trigonal CaSn2Te3 in P-3m1, No. 164, (10-10) slab, 11.6 Å film / PBEsol / γ_surf: 0.48 J/m^2
orthorhombic Fe5Ga in Cmmm, No. 65, (100) slab, 3.9 Å film / HSE06 (remark: doubtful: it includes the strain energy of another functional's geometry) / γ_surf: 1.89 J/m^2
tetragonal MnGe2 in I4/mcm, No. 140, (101) slab, 13.2 Å film / r²SCAN+rVV10 / γ_surf: 1.13 J/m^2
ScInAlN3 in C2/c, (010) surface, 4.7 Å film / HISS (remark: doubtful: it includes the strain energy of another functional's geometry) / γ_surf: 2.85 J/m^2
tetragonal Zr3Mn2Zn in P4/mmm, No. 123, (110) slab, 9.0 Å film / WC (remark: doubtful: it includes the strain energy of another functional's geometry) / γ_surf: 2.07 J/m^2
Sr2Cu3O5 in Cmmm, (100) surface, 5.8 Å film / HISS (remark: doubtful: it includes the strain energy of another functional's geometry) / γ_surf: 0.90 J/m^2
orthorhombic PtAl3 in Pnma, No. 62, (110) slab, 7.6 Å film / r²SCAN / γ_surf: 1.25 J/m^2
tetragonal CdSn4Se5 in I4/m, No. 87, (100) slab, 9.3 Å film / PBEsol / γ_surf: 0.34 J/m^2
hexagonal Mn5Ir in P-62m, No. 189, (10-10) slab, 11.3 Å film / MACE-MPA-0 (machine-learned potential) / γ_surf: 2.57 J/m^2
trigonal La2Pt3PdSn2 in P3m1, No. 156, (11-20) slab, 6.9 Å film / AM05 (remark: doubtful: it includes the strain energy of another functional's geometry) / γ_surf: 1.25 J/m^2
tetragonal TiVW in P4/nmm, No. 129, (100) slab, 10.8 Å film / HSE06 (remark: doubtful: it includes the strain energy of another functional's geometry) / γ_surf: 2.61 J/m^2
orthorhombic Rb2ZnGe in Cmcm, No. 63, (010) slab, 15.7 Å film / vdW-DF2 (remark: doubtful: it includes the strain energy of another functional's geometry) / γ_surf: 0.53 J/m^2
trigonal LaAlSi2 in P-3m1, No. 164, (11-20) slab, 10.4 Å film / HSE06 (remark: doubtful: it includes the strain energy of another functional's geometry) / γ_surf: 0.95 J/m^2
NiAgCu2 in R-3m, (11-20) surface, 6.6 Å film / vdW-DF3-opt2 (remark: doubtful: it includes the strain energy of another functional's geometry) / γ_surf: 1.57 J/m^2
trigonal Ru5RhPt2 in P3m1, No. 156, (11-20) slab, 6.8 Å film / r²SCAN / γ_surf: 3.01 J/m^2
SrMgCu2Zn2 in P-3m1, (11-20) surface, 4.3 Å film / HSE06 (remark: doubtful: it includes the strain energy of another functional's geometry) / γ_surf: 0.89 J/m^2
Rb3LaCl6 in C2/m, (010) surface, 8.0 Å film / AM05 (remark: doubtful: it includes the strain energy of another functional's geometry) / γ_surf: 0.13 J/m^2
tetragonal La2ScTe2S2 in I4/mmm, No. 139, (100) slab, 4.8 Å film / LDA (remark: doubtful: it includes the strain energy of another functional's geometry) / γ_surf: 0.59 J/m^2
orthorhombic SrPd2Sb in Pnma, No. 62, (100) slab, 3.9 Å film / PBEsol / γ_surf: 0.97 J/m^2
monoclinic Zn5SSe2Te2 in Cm, No. 8, (010) slab, 4.1 Å film / r²SCAN / γ_surf: 0.29 J/m^2
tetragonal MnFe3Ni in I4mm, No. 107, (110) slab, 3.9 Å film / PBEsol (remark: doubtful) / γ_surf: 2.57 J/m^2
orthorhombic GeSe in Imm2, No. 44, (100) slab, 11.3 Å film / optB88-vdW (remark: doubtful: it includes the strain energy of another functional's geometry) / γ_surf: 0.47 J/m^2
trigonal ZrCo2P2 in P-3m1, No. 164, (11-20) slab, 3.6 Å film / MS-PBEl (remark: doubtful: it includes the strain energy of another functional's geometry) / γ_surf: 1.83 J/m^2
rhombohedral Zr4CuC2N in R-3m, No. 166, (11-20) slab, 8.2 Å film / MACE-MPA-0 (machine-learned potential) / γ_surf: 2.30 J/m^2
hexagonal Mg2RhSi in P63/mmc, No. 194, (10-10) slab, 7.2 Å film / r²SCAN / γ_surf: 1.70 J/m^2
ZrNb3C3 in R3m, (11-20) surface, 6.3 Å film / MACE-MPA-0 (machine-learned potential) / γ_surf: 2.48 J/m^2
tetragonal YAgSe2 in P-421m, No. 113, (100) slab, 9.9 Å film / HSE06 / γ_surf: 0.48 J/m^2
SrO3 in Aea2, (010) surface, 12.9 Å film / PBEsol / γ_surf: 0.52 J/m^2
tetragonal Li2PtF6 in P42/mnm, No. 136, (100) slab, 7.0 Å film / PET-MAD-S 1.6 (machine-learned potential) / γ_surf: 1.34 J/m^2
rhombohedral ordered InP0.6As0.4 in R-3m, No. 166, (11-20) slab, 5.8 Å film / LDA (remark: doubtful: it includes the strain energy of another functional's geometry) / γ_surf: 0.76 J/m^2
monoclinic ordered Cd0.6Zn0.4S in C2, No. 5, (100) slab, 13.4 Å film / LDA (remark: doubtful: it includes the strain energy of another functional's geometry) / γ_surf: 1.06 J/m^2
orthorhombic ScZr2In3 in Cmmm, No. 65, (100) slab, 8.8 Å film / MS0 (remark: doubtful: it includes the strain energy of another functional's geometry) / γ_surf: 1.27 J/m^2